Formula & Space group & Case & Theory & Remark & Result \\
\hline
Al$_4$InP$_2$As$_3$ & Cm & Va$_{As}$[0] (site 3 of 3), 30 atoms per supercell & DFT-r2SCAN & doubtful: the run may have ended in a false, metastable or unconverged electronic or spin state & total magnetization of the cell 0.333 μ_B; largest atomic spin magnetic moment 0.040 μ_B \\
TaTlSe$_3$(010) & Pnma & thickness t = 3.6 Å & HSE12 & - & calculated direct gap E$_g$,dir 2.025 eV \\
AlCo$_2$Ir$_2$Ti$_2$Mg & P-4m2 & Zn$_{Al}$, 1 out of 4 & PET-OMat-S (machine-learned potential) & - & substitution energy 1.1 eV \\
ZnIr$_3$ & Imm2 & - & PET-OMat-S (machine-learned potential) & - & mean atomic volume 14 Å³ per atom \\
Au$_2$Co$_5$FeN$_2$ & I4/mmm & - & DFT-PBEsol & - & enthalpy of formation -0.1 eV atom⁻¹ \\
BaSrCl4 & R-3m & - & MACE-MPA-0 (machine-learned potential) & - & enthalpy of formation -2.6 eV atom⁻¹ \\
In$_2$Rh$_3$Ti & P4/mmm & Nb$_{Ti}$, 1 out of 4 & DFT-PBEsol & - & substitution energy 1.2 eV \\
kotulskite (PdTe) & P6$_3$/mmc & (10-10) slab, thickness t = 10.8 Å & r2SCAN+rVV10 & doubtful: it includes the strain energy of another functional's geometry & specific surface energy 0.7 J/m2 \\
CuRu & - & (11-20)-oriented film, ca. 8 Å thick, outermost ruthenium exchanged for manganese & BEEF-vdW & - & work function Φ 4.3 eV \\
chalcopyrite GaCuS$_2$ & - & Ti$_{Ga}$, doped with 6.25% titanium & DFT-PBEsol & - & total magnetization of the cell 1 μ_B; largest atomic spin magnetic moment 0.702 μ_B \\
Y$_3$LaPo$_4$ & Pm-3m & Sb$_{Po}$ (next to 2 La and 4 Y), 1 out of 16 & DFT-PBEsol & - & DOS near E$_F$ (about ±0.4 eV) 0.694 states/eV per atom \\
TiTaB3 & Cmcm & (001) surface, 7.7 Å film & HSE03 & - & calculated E$_{gap}$ 0.0 eV \\
HfAg & P4/nmm & - & r2SCAN+SOC & - & DOS near E$_F$ (about ±0.2 eV) 0.522 states/eV per atom; Fermi-surface average of v$_F$ 4.723 10⁵ m/s \\
AlSiP$_3$(100) & Pnma & thickness t = 5.9 Å & DFT-r2SCAN & doubtful: the cells may differ in a second way, such as a distortion that only some of them made, so their differences needn't come from the stated change & specific surface energy 0.6 J/m2 \\
Al$_3$IrRu$_2$Sc$_3$(10-10) & P-62m & thickness t = 11.7 Å & N12 & - & DOS near E$_F$ (about ±0.2 eV) 0.488 states/eV per atom \\
InGaAlTe4 & I-4 & - & PET-OMAD-S (machine-learned potential) & - & enthalpy of formation -0.3 eV atom⁻¹ \\
Nb$_3$ZrN$_4$ & P-6m2 & Va$_{N}$[0] (next to 6 Nb), 32 atoms per supercell & DFT-HSE06 & - & DOS near E$_F$ (about ±0.4 eV) 0.291 states/eV per atom \\
InNi$_6$Sb & P4/mmm & - & PBEsol+DMFT & - & highest long-lived on-site d-electron moment in the paramagnetic (PM) phase 0.141 μ_B; highest instantaneous on-site magnetic moment of the d electrons 0.999 μ_B \\
K3WS4 & I-43m & (001) surface, 7.6 Å film & DFT-PBEsol & - & work function Φ 3.2 eV \\
Pd2S3 & Pmmn & sheet, 2 layers & rVV10 & - & ionization energy 5.1 eV \\
Pb$_3$S$_2$Br$_2$ & - & (001)-oriented film, thickness ≈ 8 Å, indices referred to the ordered cell & MS-B86bl & - & conduction band minimum below the vacuum level 3.4 eV \\
Cu$_4$MgCa$_2$Si$_3$ & C222 & Ti$_{Ca}$, 1 out of 6 & DFT-r2SCAN & - & DOS near E$_F$ (about ±0.4 eV) 0.417 states/eV per atom \\
W$_2$FeLiO$_8$ & C2/c & - & DFT-PBEsol & not the ground state & calculated largest spacing between adjacent energy levels near the Fermi level 0.524 eV; calculated occupied-unoccupied gap 0.524 eV \\
In$_2$Rh$_3$Mg & P4/mmm & Cd$_{In}$, 1 out of 8 & DFT-r2SCAN & - & lattice constant a 3.179 Å; cell length c 9.445 Å; doped-site bond distance d$_{avg}$, averaged over the 14 nearest neighbours 2.947 Å; ΔV/V (per-atom volumes) -0.116 % \\
AsP & C2/m & ultrathin sheet, 5-layer stack & rVV10 & - & mean nearest-neighbour (NN) spacing 2.348 Å; thickness excluding van der Waals radii 17.97 Å; average interlayer spacing 4.138 Å \\
SnLiAs & R-3m & - & PET-OMat-S (machine-learned potential) & - & enthalpy of formation -0.4 eV atom⁻¹ \\
Ti$_3$Sb & I4/mmm & Pb$_{Sb}$, 1 out of 9 & DFT-PBEsol & - & DOS near E$_F$ (about ±0.4 eV) 1.284 states/eV per atom; degree of spin polarisation around E$_F$ 1.93 %; total magnetization of the cell 3.689 μ_B; largest atomic spin magnetic moment 0.317 μ_B \\
Zn$_3$Zr$_2$ & Cmcm & - & DFT-HSE06 & doubtful: it includes the strain energy of another functional's geometry & enthalpy of formation -0.3 eV atom⁻¹ \\
CuAuRb$_2$Te$_2$ & - & (100)-oriented film, thickness: approx. 8 Å, indexing: ordered cell, substitution: K for outermost Rb & PBEsol+SOC & - & conduction band minimum below the vacuum level 2.5 eV \\
Pd$_{13}$B$_2$ & P-1 & C$_{B}$, 1 out of 4 & PET-OMat-S (machine-learned potential) & - & substitution energy 1.5 eV \\
MoTaN & P4/nmm & Lu$_{Ta}$, 1 out of 8 & DFT-r2SCAN & - & substitution energy -1.2 eV \\
Zr$_2$Hf$_2$CN$_3$ & P3m1 & Sn$_{Zr}$ (next to 6 N), 1 out of 8 & DFT-r2SCAN & - & DOS near E$_F$ (about ±0.4 eV) 0.274 states/eV per atom \\